First-principles data

diffusive transport of titanium along the Σ5[001](310) symmetric tilt GB in tungsten (bcc) was studied in RPBE (remark: the same calculation in r2SCAN missed its lab check), where its migration barrier of the pair of substitutional Ti and a vacancy on W sites (along [001]) equals 2.17 eV, its migration barrier of the pair of substitutional Ti and a vacancy on W sites (along [1-30]) equals 2.23 eV, its migration barrier of the Ti interstitial or interstitialcy (along [001]) equals 0.78 eV and its migration barrier of the Ti interstitial or interstitialcy (along [1-30]) equals 0.78 eV.